| Formula | Case | Functional | Remark | Standard Gibbs energy change (ΔG°, 25 °C) [kJ mol⁻¹] |
|---|---|---|---|---|
| aqueous conversion of [Fe(C3H7NO2)(OH)(H2O)4]²⁺ (octahedral, sextet, ligand bound by 1 carboxyl O, protonated at amine N) to [Fe(C3H7NO2)(OH)(H2O)3]²⁺ (octahedral, sextet, ligand bound by 2 carboxyl O, protonated at amine N) | balanced by liquid water; ligand, in any protonation state: L-alaninate | ωB97M-V/SMD//B3LYP-D4 with no outer waters | not checked against measurements | 6.6 |
| aqueous conversion of [Nb(C4H4O6)(OH)3(H2O)] (distorted octahedral, singlet, ligand bound by 1 alcohol O and 1 carboxyl O, protonated at alcohol O and carboxyl O) to [NbO(C4H4O6)(OH)(H2O)2] (octahedral, singlet, ligand bound by 1 alcohol O and 1 carboxyl O, protonated at alcohol O and carboxyl O) | balanced by liquid water; ligand, in any protonation state: L-tartrate | ωB97M-V/SMD//B3LYP-D4 with no outer waters | not checked against measurements | 6.8 |
| aqueous conversion of [MoO2(C2H4NO2)(C2H5NO2)(OH)] (distorted octahedral, singlet, ligand bound by 1 amine N and 2 carboxyl O, protonated at amine N) to [MoO2(C2H4NO2)2] (octahedral, singlet, ligand bound by 2 amine N and 2 carboxyl O) | balanced by liquid water; ligand, in any protonation state: glycinate | PBE0-D3(BJ)/SMD//B3LYP-D4 with no outer waters | not checked against measurements | 11.4 |
| aqueous conversion of [Zn(SO4)(H2O)5] (octahedral, singlet, ligand bound by 1 sulfuryl O) to [Zn(SO4)(H2O)4] (trigonal bipyramidal, singlet, ligand bound by 1 sulfuryl O) | balanced by liquid water; ligand, in any protonation state: sulfate | r2SCAN-D4/SMD//B3LYP-D4 with no outer waters | not checked against measurements | 10.9 |
| the aqueous conversion of [CdCl(H2O)5]⁺ (octahedral, singlet) to [CdCl(H2O)6]⁺ (pentagonal bipyramidal, singlet) | balanced by liquid water | ωB97M-V/SMD//B3LYP-D4 with no outer waters | not checked against measurements | 15.5 |